First-principles data

BaSr3Pt4Te4 (C2/m), -1% uniaxial strain along [010] | PBEsol | calculated E$_{g}$ 0.00 eV
potassium antimony hexafluoride (KSbF$_{6}$) (#148) | PBEsol | calculated E$_{g}$ 5.00 eV
C$_{28}$H$_{12}$F$_{4}$N$_{4}$O$_{2}$S$_{2}$ (#2), external pressure of 3 GPa | HSE06+D3 | calculated E$_{g}$ 0.78 eV
NiGeO$_{2}$ (#1), external pressure of 6 GPa | TASK | calculated E$_{g}$ 0.26 eV
ordered Ge$_{0.75}$Si$_{0.25}$C (#187), ε_[11-20] = +2%, uniaxial | GFN1-xTB (tight binding) (remark: doubtful: it relaxed to a cell whose proportions differ from the given one's by over 8%) | calculated E$_{g}$ 1.87 eV
Ga$_{4}$P$_{3}$F$_{3}$ (#8) | HSE06@PBE | calculated E$_{g}$ 2.89 eV
Fe$_{4}$BaO$_{7}$ (#176), ε_[1-100] = +2.25%, uniaxial | HSE06 (remark: not the ground state) | calculated E$_{g}$ 2.46 eV
Zn$_{2}$CuPdSr$_{4}$ (#187) | HSE03 | calculated E$_{g}$ 0.00 eV
thortveitite-type Sc2Ge2O7 (C2/m), at 6 GPa | PBEsol | calculated E$_{g}$ 4.55 eV
ordered SnPbS$_{0.5}$Se$_{1.5}$ (#156), external pressure of 4.5 GPa | PBEsol | calculated E$_{g}$ 0.29 eV
C$_{29}$H$_{23}$OP (#9), external pressure of 0.5 GPa | LDA | calculated E$_{g}$ 3.42 eV
C$_{28}$F$_{14}$S$_{2}$ (#2) | HSE06+D3 | calculated E$_{g}$ 2.28 eV